Calculated properties

* LiBiO<sub>3</sub> in R-3: SevenNet-0+D3(BJ) (machine-learned potential) bulk elastic modulus 71 GPa
* InGa<sub>3</sub>Se<sub>3</sub>S in P3m1, biaxial ε<sub>∥</sub> = +2.4%, (0001) plane: HSE06@PBE calculated smallest valence-to-conduction band gap at the same k-point 0.954 eV
* Cs<sub>2</sub>PtC<sub>2</sub> in P-3m1, +3% [0001] uniaxial strain: SCAN calculated electronic band gap 1.6 eV
* tetragonal TiH<sub>2</sub>, biaxial ε<sub>∥</sub> = -0.5%, (110) plane: revPBE N(E) within ~0.2 eV of E<sub>F</sub> 0.497 states/eV per atom, ⟨v<sub>F</sub>⟩ 2.011 10⁵ m/s, E<sub>strain</sub> -0.196 meV atom⁻¹, average in-plane stress (tensile positive) -0.158 GPa